DFT results

4H-SiC, S-Ti pair (S_C–Ti_Si), 4H polytype, charge 0, spin 1, on the quasi-cubic site of C and the quasi-cubic site of Si, about C3v symmetry, nucleus: Si with 3 C at 1.84 to 1.86 Å and 1 S at 2.16 Å, 3.73 Å from the atom with the most spin, mean of 3 alike | DFT-HSE06 (remark: the isotropic part lacks core polarization) | principal ²⁹Si hyperfine value (smallest in size) -22.0 MHz | principal ²⁹Si hyperfine value (middle in size) -22.2 MHz | principal ²⁹Si hyperfine value (largest in size) -27.2 MHz
alpha-quartz SiO2, Ga-Ge pair (Ga_Si–Ge_Si), charge 0, spin 1/2, about C1 symmetry, nucleus: Si with 4 O at 1.60 to 1.62 Å, 3.62 Å from the atom with the most spin | DFT-HSE06 (remark: HSE06, which gave the structure, may spread the hole too far; the isotropic part lacks core polarization) | principal ²⁹Si hyperfine value (smallest in size) 0.69 MHz | principal ²⁹Si hyperfine value (middle in size) 1.57 MHz | principal ²⁹Si hyperfine value (largest in size) 1.69 MHz
β-Si3N4 (space group P63/m), C on N's site next to Si on N's site, charge +1, spin 1/2, on the N site with 3 Si at a mean 1.73 Å and the N site with 3 Si at a mean 1.73 Å, about C1 symmetry, nucleus: Si with 3 N at 1.71 to 1.72 Å and 1 Si at 2.21 Å, 2.21 Å from the atom with the most spin | DFT-HSE06 (remark: this charge is never the stable one; the isotropic part lacks core polarization) | principal ²⁹Si hyperfine value (smallest in size) -15.4 MHz | principal ²⁹Si hyperfine value (middle in size) -16.1 MHz | principal ²⁹Si hyperfine value (largest in size) -30.6 MHz
diamond cubic Si (space group Fd-3m), Pt on Si's site next to interstitial Na, charge 0, spin 1/2, about C1 symmetry, nucleus: Si with 1 Pt at 2.32 Å and 3 Si at 2.33 to 2.38 Å, 2.32 Å from the atom with the most spin | DFT-HSE06 (remark: the ground state is unsure; the isotropic part lacks core polarization) | principal ²⁹Si hyperfine value (smallest in size) -43.1 MHz | principal ²⁹Si hyperfine value (middle in size) -45.2 MHz | principal ²⁹Si hyperfine value (largest in size) -79.8 MHz